Simulation summary

formula & symmetry & system & functional & remark & result & lab value \\
\hline
orthorhombic Ba$_{4}$Sr$_{6}$PdRh & #47 & - & GGA-PBEsol & - & ρ 3.788 g/cm^3; mean distance to the closest neighbouring atom 3.384 Å; a-axis length 4.406 Å; cell parameter along the b axis 5.899 Å; c-axis lattice parameter 21.67 Å; mean bond length between the Rh site and its 6 nearest neighbours 2.938 Å & - \\
Cr$_5$Ta$_3$ & #123 & - & MACE-MPA-0 (machine-learned potential) & - & ΔH$_f$ 0.02 eV atom⁻¹ & - \\
Sc$_3$Y$_3$C$_2$ & #12 & C2/m site ordering, fraction of unlike pairs = 61% & SevenNet-l3i5 (machine-learned potential) & - & Hill shear modulus 34.99 GPa; VRH-averaged elastic modulus E 89.44 GPa; E − E(C2 ordering) -4.487 meV/atom; Poisson's ratio ν$_H$ in the Hill approximation 0.278; longitudinal sound velocity v$_l$ (polycrystalline) 5.350 km s⁻¹; transverse acoustic velocity v$_T$ in polycrystalline form 2.967 km s⁻¹ & - \\
SnS2 & R-3m & -1.2% uniaxial strain along [1-100] & r²SCAN+D3(BJ) & - & theoretical minimum direct energy gap 1.562 eV & unstrained SnS2 (CdI2 type (C6), P-3m1): smallest direct gap 2.88 eV (direct transition, optical absorption) \\
Mn3S2Se & P63mc & - & r²SCAN & - & net spin moment 2.50 μB per atom & - \\
Ga$_3$PAs$_2$ & #119 & fixed In$_3$PAs$_2$ cell & r²SCAN & - & mean distance to the closest neighbouring atom 2.607 Å; mean bond length between the Ga site and its 4 nearest neighbours 2.616 Å & - \\
In$_3$KSb$_2$Te$_2$ & #115 & - & PET-MAD-S 1.6 (machine-learned potential) & without LO-TO splitting & highest-frequency Γ mode without LO–TO splitting 186 cm^-1 & - \\
C$_9$H$_5$N & #2 & -1.5% (001) biaxial strain & HSE06+D3(BJ) & - & theoretical energy gap 3.81 eV & - \\
Zr4W & I4/m & - & PET-OMat-S (machine-learned potential) & - & mean atomic volume 21.6 Å^3/atom & - \\
PtCo$_4$Fe$_5$ & #123 & +3.6% uniaxial strain parallel to [001] & EAM (force field) & doubtful: it relaxed to a cell whose proportions differ from the given one's by over 8% & E$_{strained}$ − E$_{unstrained}$ 3.763 meV/atom; uniaxial tensile stress (negative in compression) 2.820 GPa & - \\
TaZr$_4$C$_5$ & #87 & - & r²SCAN & - & ρ 7.982 g/cm^3; mean distance to the closest neighbouring atom 2.295 Å; a-axis length 7.359 Å; c-axis lattice parameter 4.655 Å; mean bond length between the Zr site and its 6 nearest neighbours 2.338 Å & - \\
Au$_3$Ni$_{12}$Co & #123 & - & r²SCAN+rVV10 & - & near-Fermi-level density of states (DOS, window half-width ≈ 0.4 eV) 1.157 states/eV per atom; spin polarisation near the Fermi level -73.41 %; maximum site-projected spin moment 2.119 μ_B & - \\
Cu$_3$PtRh$_3$ & #160 & - & SevenNet-l3i5 (machine-learned potential) & - & Hill shear modulus 68.58 GPa; VRH-averaged elastic modulus E 185.8 GPa; elastic tensor component C$_{11}$ 343.0 GPa; elastic tensor component C$_{12}$ 176.4 GPa; elastic tensor component C$_{13}$ 141.7 GPa; elastic tensor component C$_{33}$ 315.6 GPa & - \\
Ir$_4$TaCa$_2$Si$_3$ & #115 & - & r²SCAN & - & ΔH$_f$ -0.90 eV atom⁻¹ & - \\
Sn$_2$SiGe$_5$C$_2$ & #8 & -1% (001) biaxial strain & r²SCAN & - & mean atomic volume 19.4 Å^3/atom & - \\
ZrNbCAs & P-3m1 & P-3m1 order with 15% unlike pairs & PET-MAD-S 1.6 (machine-learned potential) & - & ΔH$_f$ -0.99 eV atom⁻¹ & - \\